Simulation summary

crystal; symmetry; case; method; remark; result
Se_S in free-standing puckered monolayer SnS; -; -; HSE06; "the defect holds the carrier little better than the perfect sheet does; one charge is never the lowest in HSE06 (negative U); an unsure charge correction; such values missed their lab check"; "(2+/+) defect level above the top of the valence band 0.02 eV; (2+/+) defect level below the bottom of the conduction band 2.21 eV; defect level ε(+2/+1) with respect to the vacuum level -5.19 eV"
InAl3As4; P-43m; Ge on As's site, an ordered alloy; HSE06; not checked against measurements; "acceptor ionization energy (0/-) 0.43 eV; (0/-) defect level below the bottom of the conduction band 1.72 eV"
HfZrO4; P21; Re on Zr's site, an ordered alloy; r2SCAN with HSE06 band edges; "spin-orbit coupling matters here, and is left out; less sure for a partly filled d or f shell; an unsure finite-size correction; the host's gap may be too narrow"; "(3-/5-) defect level above the top of the valence band 4.84 eV; (3-/5-) defect level below the bottom of the conduction band 0.86 eV"
wurtzite AlN; P6₃mc; Oᵢ, net spin 1 μB at charge -1 and 0 μB at charge -2, in a metastable form at charge -2; r²SCAN; "one charge is never the lowest (negative U); this method missed its lab check"; "(-/2-) defect level above the top of the valence band 2.59 eV; (-/2-) defect level below the bottom of the conduction band 2.32 eV"
β-Ga₂O₃; C2/m; As_Ga, on the Ga site with 4 O neighbours at a mean 1.84 Å, net spin 0 μB at charge +2 and 1 μB at charge +1; HISS; "one charge is never the lowest (negative U); this method missed its lab check"; "(2+/+) defect level above the top of the valence band 4.47 eV; (2+/+) defect level below the bottom of the conduction band 0.92 eV"
monoclinic HfO2; P21/c; Si on Hf's site next to a vacancy of O, on the O site with 3 Hf neighbours at a mean 2.08 Å, net spin 0 μB at charge -2 and 1 μB at charge -3, in a metastable form at charge -2; r²SCAN; "it has rearranged away from the named sites; one charge is never the lowest (negative U); this method missed its lab check"; "(2-/3-) defect level above the top of the valence band 4.07 eV; (2-/3-) defect level below the bottom of the conduction band 0.51 eV"